Simulation summary

Q: What does LDA give for CuInSiS4 (space group I-4) ((001) biaxial strain, ε = -0.5%)?
A: The calculated lowest direct bandgap is 1.437 eV.

Q: What does LDA give for Zn2Pb2AsP2Sb (space group C2)?
A: The density of states within about 0.2 eV of the Fermi energy is 0.078 states/eV per atom.

Q: What does HSE06 give for K2BaMo2O8 (space group R-3m) (-2% [1-100] uniaxial strain)?
A: The calculated energy gap is 5.96 eV.

Q: What does RPA@r2SCAN give for Al2B (space group P6_3/mmc)?
A: The ΔE_f is 0.15 eV atom⁻¹.

Task: estimate the revTPSS result for Si3Ge2Sn (space group Imm2) (remark: doubtful: it includes the strain energy of another functional's geometry).
Answer: ΔE_f 0.10 eV atom⁻¹

Q: What does SevenNet-0 (machine-learned potential) give for NbRhPtPd (space group I-4m2)?
A: The c44 is 70.85 GPa, the ν_H is 0.400, the speed of sound (longitudinal, polycrystalline) is 4.686 km/s, the S-wave velocity of the polycrystalline material is 1.917 km/s and the Debye temperature (elastic) is 258.7 K.

Task: estimate the HSE06 result for MnAlSn (space group I4mm).
Answer: atomic volume 15.0 A^3/atom

Task: estimate the HSEsol result for In4Ga2P3As3 (space group P3m1).
Answer: calculated energy gap 0.68 eV